Simulation summary

At the MS0 level, Zn3HgGe2Te8 [C2] (remark: doubtful: it includes the strain energy of another functional's geometry) shows an energy of mixing from Hg2GeTe4 and Zn2GeTe4 in the I-4 structure of -1.448 meV/atom.